DFT results

With transition-state theory on optB88-vdW//r²SCAN+rVV10, we obtain for (cyclopentadienyl)trimethoxohafnium adsorbed on a-SiO$_{2}$ with a surface OH coverage of 4.1 per nm² (in-plane cell area 1.45 nm², pressure of the gas 10 Pa) (remark: not checked against measurements; one patch of a glass that a learned potential made; the slab has a lower form) a log10 of the equilibrium fractional coverage by the intact molecule, ignoring reactions (250 °C) of -2.9.